Simulation summary

compound  case  theory  remark  transition-state energy (relative to the separated reactants) [eV]  activation barrier (from the adsorbed state) [eV]  reaction energy (from the separated reactants to the adsorbed products) [eV]  reaction energy (from the separated reactants to the separated products) [eV]
non-crystalline SiO2 with 4.1 surface OH groups per square nanometer  reaction O-[C4H12NSi]* + Zr(NMe2)4 → O-Zr(NMe2)3* + [C4H12NSi]NMe2 (Zr(NMe2)4 = tetrakis(dimethylamido)zirconium) at a full inhibitor layer of bis(dimethylamino)dimethylsilane (bound by SiMe2(NMe2)2 + H* → SiC4H12N* + C2H7N; 2.1 per nm²), less one molecule per cell,, surface cell area 1.45 nm²  ωB97M-V//r2SCAN+rVV10  not checked against measurements; one patch of a glass that a learned potential made; the reference layer relaxed to a lower form; the slab has a lower form  0.36  1.26  -1.21  -0.47